Crystal & Symmetry & Theory & Distance from mercury to the closest atom in its first coordination shell [Å] & First-shell Hg bond distance (max.) [Å] \\
\hline
HgSb₂SeSCl₂ & Cm & hybrid DFT (HSE06) & 3.533 & 3.922 \\
Hg₃Bi₂S₂Cl₈ & C2/m & r²SCAN+D3(BJ) & 2.398 & 2.415 \\